rev-vdW-DF2//r2SCAN+rVV10 gives the etch step (*O)3Si(NH2) + HCl(g) → (*O)3SiCl + NH3(g) (HCl replacing NH2) on hydroxylated (101) face of α-cristobalite (SiO2) bearing 4.9 Q³ silanols per nm² (1.63 nm² cell) (remark: not checked against measurements; a proton is already shared or passed in the adsorbed state) an adsorption energy E_ads before reaction (negative = exothermic) of -0.80 eV.
rev-vdW-DF2//r2SCAN+rVV10 predicts that the etch step (*Ge)2(*GeH)Ge(OCH3) + HCl(g) → (*Ge)2GeCl(OCH3) + *GeH2 (HCl breaking the Ge-Ge dimer bond) on Ge(100)-2×1 with the dangling bond of every dimer atom saturated by one H (1.28 nm² cell) (remark: not checked against measurements; a proton is already shared or passed in the adsorbed state) has an adsorption energy E_ads before reaction (negative = exothermic) of -0.53 eV.
HSE06-D3(BJ)//r2SCAN+rVV10 gives the etch step (*N)SiF3 + HF(g) → *NH + SiF4(g) (HF breaking the last Si-N back bond; once the site has reacted with 2 HF) on β-phase Si3N4 (0001) surface functionalized with fluorine at 6.0 atoms/nm² and NH at 6.0 groups/nm² (1.50 nm² cell) (remark: not checked against measurements) an adsorption energy E_ads before reaction (negative = exothermic) of -0.29 eV, an overall reaction energy (isolated reactants to isolated products) of -0.72 eV, a reaction energy before product desorption (relative to isolated reactants) of -0.99 eV and an E_des of the gaseous product of 0.27 eV.
r2SCAN+rVV10 predicts that the etch step H2O2(g) → H2O (near the surface, with no covalent bond to it) + O (on a further Si), with the surface's Si-Si parted, and Si-H formed (the first reaction of H2O2 near the Si-Si back bond of (*Si)3Si(OH)) on (111)-oriented silicon in which every top surface atom carries one H atom (1.15 nm² cell) (remark: not checked against measurements) has an adsorption energy E_ads before reaction (negative = exothermic) of -0.46 eV and an energy change on forming the product from the separated reactants of -3.29 eV.
r2SCAN+rVV10 predicts that the reaction N2H4 → NH2* + NH2* (dissociative adsorption) on unpassivated Cu(100) surface (1.01 nm² cell) (remark: not checked against measurements) has an E_ads before reaction (negative = bound) of -1.22 eV and an E(product) − E(separated reactants) of -2.81 eV.
r2SCAN+rVV10 gives the reaction CoCp(CO)2 → Co(C5H5)(CO)* + CO* (dissociative adsorption) on unpassivated Ta(110) surface (1.23 nm² cell) (remark: not checked against measurements) an E_ads before reaction (negative = bound) of -6.79 eV, an E(product) − E(separated reactants) of -6.37 eV and an energy change from the separated reactants to the product, at the best site located of -6.99 eV.
rev-vdW-DF2//r2SCAN+rVV10 predicts that the etch step H(g) → H (on the site's neighbour Ge), with the surface's Si-Ge parted (the first reaction of H• near the Si-Ge back bond of (*Ge)2SiCl2; once the site has reacted with 1 Cl2) on Cl-terminated Si0.5Ge0.5(100)-(2×1) with one Cl per dimer atom (near the site: one Ge that starts bonded to Si at 2.37, Si at 2.39, Si at 2.42 and Ge at 2.47 Å, 1.22 nm² cell) (remark: not checked against measurements; includes the strain of a crowded layer; one random arrangement of the alloy) has an adsorption energy E_ads before reaction (negative = exothermic) of -0.07 eV and an energy change on forming the product from the separated reactants of -1.20 eV.
HSE06-D3(BJ)//r2SCAN+rVV10 predicts that the reaction O-BCl2* + H2O → O-BCl(OH)* + HCl (co-reactant's ligand exchange; following O-H* + BCl3 → O-BCl2* + HCl; the grafted B is bonded to one O of the surface) on hydroxylated α-Al2O3(0001), with 15.3 bridging OH per nm² (1.37 nm² cell) (remark: not checked against measurements) has an adsorption energy E_ads of the reactant (negative = exothermic) of -0.66 eV, an overall reaction energy ΔE (isolated reactants → isolated products) of -0.57 eV, a reaction energy from separated reactants to separated products at the most favorable site found of -0.67 eV, a reaction energy ΔE_r before product desorption, referenced to the separated reactants of -1.03 eV and an energy required to desorb the gaseous product of 0.47 eV.
RPBE//r2SCAN+rVV10 predicts that the reaction O-H* + TaCl5 → O-TaCl4* + HCl (first ligand exchange) on hydroxylated m-ZrO2(001) surface with 7.5 nm⁻² of bridging OH (1.07 nm² cell) (remark: not checked against measurements) has an adsorption energy E_ads of the reactant (negative = exothermic) of -0.01 eV, an overall reaction energy ΔE (isolated reactants → isolated products) of 0.30 eV, a reaction energy from separated reactants to separated products at the most favorable site found of -0.43 eV, a reaction energy ΔE_r before product desorption, referenced to the separated reactants of 0.42 eV and an energy required to desorb the gaseous product of -0.12 eV.
HSE06-D3(BJ)//r2SCAN+rVV10 gives the ligand transfer F* + SiBr4 → Br* + SiFBr3, which hands Br to a top Hf atom (originally bonded to 6 F) on amorphous HfF4 (1.39 nm² cell) (remark: not checked against measurements; one site of one small amorphous model) an E_ads before reaction (negative = bound) of -0.66 eV, an overall reaction energy, separated reactants to separated products of -0.34 eV, a ΔE from separated reactants to adsorbed products, prior to desorption of -0.81 eV and an energy change on desorption of the gaseous product of 0.47 eV.
HSE06-D3(BJ)//r2SCAN+rVV10 gives the ligand transfer Cl* + Zn(C2H5)2 → C2H5* + ZnCl(C2H5), which hands C2H5 to a top Ga atom (originally bonded to 3 N and 2 Cl) on (0001) surface of GaN with an Cl : top-Ga ratio of 3 : 4 (1.05 nm² cell) (remark: not checked against measurements; the polar slab has an unscreened field) an E_ads before reaction (negative = bound) of -0.76 eV and a ΔE from separated reactants to adsorbed products, prior to desorption of -0.90 eV.
HSE06-D3(BJ)//r2SCAN+rVV10 gives the reaction AsH2C(CH3)3(g) + Cl* → AsHC(CH3)3* + HCl(g) (exchange with a surface group; the molecule's H atom bonds to the surface group's Cl atom, and the rest of the molecule stays on the surface) at a surface In atom at the trench's edge on otherwise clean InAs(001)-β2(2×4) (a neighbouring As bears H, 2.96 nm² cell) (remark: not checked against measurements) an E_ads before reaction (negative = bound) of -1.31 eV, a reaction energy ΔE, separated reactants → separated products of 0.67 eV, an energy of the adsorbed products relative to the separated reactants, before desorption of 0.05 eV and a ΔE_des of the gaseous product of 0.62 eV.